## orthorhombic BiPd₂Sb (space group Pbcm)
DFT (r2SCAN) results
absorption of a small sphere in water (400 to 700 nm): 21 μm²/μm³
absorption of a small sphere in water (700 to 1350 nm): 2.9 μm²/μm³

## orthorhombic InY₃O (space group Ama2)
r2SCAN+rVV10 results
absorption of a small sphere in water (400 to 700 nm): 25 μm²/μm³
absorption of a small sphere in water (700 to 1350 nm): 6.5 μm²/μm³

## tetragonal Au₅YCa₄ (space group P4/mmm)
DFT (r2SCAN) results
absorption of a small sphere in water (400 to 700 nm): 39 μm²/μm³
absorption of a small sphere in water (700 to 1350 nm): 4.6 μm²/μm³

## hcp Co
DFT (r2SCAN) results
absorption of a small sphere in water (400 to 700 nm): 9.3 μm²/μm³
absorption of a small sphere in water (700 to 1350 nm): 4.0 μm²/μm³